| crystal | system | theory | remark | defect formation energy E^f[X^q] for q = -1 [eV] | defect formation energy E^f[X^q] for q = -2 [eV] |
|---|---|---|---|---|---|
| molecule of O₂ occupying an interstice of a low-density amorphous InGaZnO₄ network (mass density 5.53 g/cm³) | adjacent to a void, where the charge 0 state is a triplet O₂ molecule with no metal bound to either O, Fermi energy at the conduction band edge, relative to gaseous O₂ | HISS | a learned potential made the glass; not checked against measurements, and a related check on crystals missed; without dispersion; one site in one model; includes a lasting rearrangement of the glass | -0.38 | -0.73 |